With MACE-MPA-0 (machine-learned potential), we obtain for a neutral Si vacancy (12-fold site) in Mn6B2Si in Immm (36-atom cell, from the pure elements) an E_form of 3.21 eV.
Calculations on Al2RhRu2Nb in P4mm, No. 99 with r2SCAN+rVV10 yield a DOS within ~0.4 eV of E_F of 0.451 states/eV per atom.